First-principles data

formula; system; theory; remark; C_Q(¹¹⁵In) [MHz]; electric field gradient asymmetry parameter
amorphous InGaZnO4; "In atom (with a share of the trapped electrons; neighbours O at 2.12, 2.18, 2.19 and 2.27 Å; nearest metal Ga at 2.69 Å; 5.23 Å from the defect) at interstitial H (charge -1; as a hydroxyl; nearest metals Ga at 2.4 Å, Zn at 2.7 Å, In at 2.7 Å, Ga at 2.9 Å and Ga at 3.0 Å)"; r2SCAN; "such values missed their lab check, which had only other elements; a learned potential made the glass; metals trap two of the electrons, and in HSE06 such forms are almost never as stable as charge +1; includes a lasting rearrangement of the glass"; 223; 0.73